Simulation summary

WC run on MgScPdNi (space group F4̄3m) finished: bulk modulus = 111 GPa
PET-OMat-S (machine-learned potential) run on Cd₂ZnS₃ (space group Cc) finished: bulk modulus = 58 GPa
DFT (PBEsol) run on CrCu2 (space group I4/mmm) finished: bulk modulus = 146 GPa
DFT-LDA run on Sc2InS (space group R-3m) finished: bulk modulus = 90 GPa
DFT (PBEsol) run on Cr8Pt (space group I4/mmm) finished: bulk modulus = 273 GPa
DFT-LDA run on Fe₃GaIn₂ (space group P4/mmm) (remark: doubtful: it relaxed to a cell whose proportions differ from the given one's by over 8%) finished: bulk modulus = 143 GPa
MACE-MPA-0 (machine-learned potential) run on LaGdGeN₂O₂ (space group P3m1) finished: bulk modulus = 108 GPa
SevenNet-0+D3(BJ) (machine-learned potential) run on SrTiN₂O₈ (space group C2/c) finished: bulk modulus = 78 GPa
DFT (r2SCAN) run on Mo₂NbW₅ (space group Cmmm), same cell size and shape as Ta₂NbW₅ finished: bulk modulus = 255 GPa
DFT (PBEsol) run on CdY (space group Pm-3m), on the lattice of ZnY finished: bulk modulus = 110 GPa
MACE-MPA-0 (machine-learned potential) run on ordered ZnSe₀.₁₂₅Te₀.₈₇₅ (space group Pmm2) finished: bulk modulus = 46 GPa
EAM (force field) run on face-centered cubic wolfram (remark: doubtful: the cell is unstable against strain in DFT) finished: bulk modulus = 167 GPa; vs experimental value: W (bcc, Im-3m): bulk modulus 311 GPa
DFT (r2SCAN) run on MnB (space group I41/amd) finished: bulk modulus = 249 GPa
DFT (PBEsol) run on Au5Zn4Ge (space group P4/mmm) finished: bulk modulus = 133 GPa
DFT (r2SCAN) run on HfMgTi₂Bi₂ (space group I4mm) finished: bulk modulus = 78 GPa
DFT (r2SCAN) run on Ti₃Pt₂NiSi₃ (space group P3m1) finished: bulk modulus = 175 GPa
DFT (PBEsol) run on Rb₂Cd₂SbBi (space group P4mm) finished: bulk modulus = 21 GPa
DFT (r2SCAN) run on MgZrN₂ (space group I4₁/amd) finished: bulk modulus = 199 GPa
rev-vdW-DF2 run on Ga₃AlSe₂S₂ (space group P3m1) finished: bulk modulus = 32 GPa
SevenNet-0 (machine-learned potential) run on MnFe2Zn (space group P4/mmm) finished: bulk modulus = 149 GPa
hybrid DFT (HSE06) run on CdPbCl₆ (space group R3̄) finished: bulk modulus = 20 GPa
DFT (r2SCAN) run on VCoGe (space group I4mm) finished: bulk modulus = 205 GPa
DFT (r2SCAN) run on ScAgZnAl (space group F4̄3m), same cell size and shape as ScCuZnAl finished: bulk modulus = 154 GPa
DFT (PBEsol) run on FeRh4ZnPb2 (space group P4/mmm) finished: bulk modulus = 178 GPa
PBEsol+U run on Sr₂UZnO₆ (space group Fm3̄m) finished: bulk modulus = 128 GPa
MACE-MPA-0 (machine-learned potential) run on VNb₃Mo₃Al (space group R3) finished: bulk modulus = 187 GPa
PET-OMat-S (machine-learned potential) run on W₃Se₄ (space group P6₃/m), same cell size and shape as Nb₃Se₄ finished: bulk modulus = 50 GPa
hybrid DFT (HSE06) run on SrScS₂ (space group R3̄m), same cell size and shape as CaScS₂ finished: bulk modulus = 108 GPa
SevenNet-l3i5 (machine-learned potential) run on Nb₂Ru (space group I4/mcm) finished: bulk modulus = 181 GPa
DFT (PBEsol) run on Cs₂CdTiO₄ (space group I4̄) finished: bulk modulus = 47 GPa
DFT (PBEsol) run on Ba₂AlO₄ (space group I4/mmm) finished: bulk modulus = 100 GPa
DFT (r2SCAN) run on Be3HgSe4 (space group P-43m) finished: bulk modulus = 71 GPa